Q: What does r²SCAN+rVV10 give for zinc cobalt telluride (Zn3CoTe4) [#115]?
A: The volume is 27.5 Å³/atom.

Task: estimate the r²SCAN+U result for indium rhodium titanium oxide (InRhTiO5) [#2].
Answer: density 6.30 g/cm³

Q: What does r²SCAN+rVV10 give for RuXeF7 [#14]?
A: The largest atomic moment is 1.55 μB, the magnetisation is 0.00 T and the lead of parallel spins over the best other order is -2 meV per magnetic atom.

Q: What does r²SCAN+U give for LaNiInRuO6 [Pc]?
A: The volume is 11.7 Å³/atom.

Task: estimate the DFT-PBEsol result for LiFe3Al4 intermetallic [#139].
Answer: largest atomic moment 0.74 μB, magnetisation 0.08 T and size of the spin polarisation at Fermi level 52 %

Task: estimate the r²SCAN+DMFT at 600 K with a fixed double counting, paramagnetic result for HfNbMn3Fe intermetallic [#186] (double counting: fixed, bands: r2scan, kelvin: 600).
Answer: paramagnet's gap by DMFT 0.0 eV, paramagnet's largest lasting local moment along one axis by DMFT 0.67 μB and largest instantaneous local moment along one axis by DMFT 2.15 μB

Task: estimate the DFT (r2SCAN) result for B7C6N7 [#160].
Answer: density 3.50 g/cm³ and cohesive energy 6.95 eV/atom

Task: estimate the DFT (r2SCAN) result for calcium magnesium nickel silicide (Ca4MgNiSi2) [#140].
Answer: shear modulus 30 GPa and Young's modulus 75 GPa

Task: estimate the r²SCAN+rVV10 result for CrZrSe3F [#11].
Answer: exfoliation energy 15.7 meV/Å²

Task: estimate the DFT (r2SCAN) result for NbMnAuSnSi [Pm].
Answer: magnetic moment 0.00 μB/atom

Q: What does DFT (r2SCAN) give for zirconium niobium molybdenum nitride (ZrNbMoN5) [#4]?
A: The formation energy is -0.97 eV/atom.

Task: estimate the r²SCAN+DMFT at 600 K result for barium niobium oxide (BaNb5O8) [#83].
Answer: magnetic ions' share of the states at the poorer edge of the gap by DMFT, taken as 0 if there is no gap or a wide band sets it 0.00 %

Task: estimate the r²SCAN+rVV10 result for titanium platinum phosphide (Ti3PtP2) [#6].
Answer: volume 15.7 Å³/atom

Task: estimate the hybrid DFT (HSE06) result for gallium aluminum arsenide (Ga2AlAs3) [#44].
Answer: theoretical least direct gap 1.82 eV

Q: What does r²SCAN+rVV10 give for silver tin telluride (Ag2SnTe3) [#71]?
A: The volume is 26.2 Å³/atom.

Task: estimate the DFT (r2SCAN) result for ZrTiVMn3 intermetallic [#186].
Answer: formation energy -0.15 eV/atom